Calculated properties

## Si(110):H (1 H per top Si), etch step (*Si)(*SiH)2SiH + MeOH(g) → (*Si)(*SiH)2Si(OCH3) + H2(g) (MeOH replacing H), simulation box with 1.25 nm² in-plane area
transition-state theory on HSE06-D3(BJ)//r2SCAN+rVV10 with a ωB97M-V cluster correction results
remark: r2SCAN+rVV10 missed its lab check on barriers
log10 of the rate of crossing the barrier in s⁻¹ (from the gas at 1 Torr, per free site, 25 °C): -22.0
log10 of the rate of crossing the barrier in s⁻¹ (from the gas at 1 Torr, per free site, 250 °C): -11.7
log10 of the rate of crossing the barrier in s⁻¹ (from the gas at 1 Torr, per free site, 600 °C): -6.1
log10 of the rate constant of crossing the barrier in s⁻¹ (from the adsorbed state, 25 °C): -15.1
log10 of the rate constant of crossing the barrier in s⁻¹ (from the adsorbed state, 250 °C): -3.8

## (101) surface of α-cristobalite SiO2 with 4.9 Q³ silanols per nm², reaction O-SiHCl2* + H → O-SiCl2* + H2 (hydrogen abstraction by a radical; following O-H* + SiHCl3 → O-SiHCl2* + HCl; the grafted Si is bonded to one O of the surface), simulation box cross-sectional area: 1.63 nm2
transition-state theory on HSE06-D3(BJ)//r2SCAN+rVV10 with a CCSD(T) cluster correction results
remark: not checked against measurements
log10 of the rate of crossing the barrier in s⁻¹ (from the gas at 1 Torr, per free site, 100 °C): 3.8
log10 of the rate of crossing the barrier in s⁻¹ (from the gas at 1 Torr, per free site, 200 °C): 4.3
log10 of the rate of crossing the barrier in s⁻¹ (from the gas at 1 Torr, per free site, 300 °C): 4.6
log10 of the rate of crossing the barrier in s⁻¹ (from the gas at 1 Torr, per free site, 400 °C): 4.9

## Si0.5Ge0.5(100) 2×1 with a single Cl bonded to each dimer atom, etch step Cl2(g) → 2 Cl (together on the site's own Si), with the surface's Ge-Si (the named bond) and Si-Cl parted (the first reaction of Cl2 near the Si-Ge back bond of (*Ge)(*Si)SiCl2; once the site has reacted with 1 Cl2), periodic surface cell, 1.22 nm² in area
transition-state theory on rev-vdW-DF2//r2SCAN+rVV10 results
remark: r2SCAN+rVV10 missed its lab check on barriers; a higher saddle may lie on the way; another bond may react more easily; includes the strain of a crowded layer; one random arrangement of the alloy
log10 of the rate of crossing the barrier in s⁻¹ (from the gas at 1 Torr, per free site, 25 °C): -5.9
log10 of the rate of crossing the barrier in s⁻¹ (from the gas at 1 Torr, per free site, 250 °C): -2.3
log10 of the rate of crossing the barrier in s⁻¹ (from the gas at 1 Torr, per free site, 600 °C): -0.3
log10 of the rate constant of crossing the barrier in s⁻¹ (from the adsorbed state, 25 °C): 0.8
log10 of the rate constant of crossing the barrier in s⁻¹ (from the adsorbed state, 250 °C): 5.4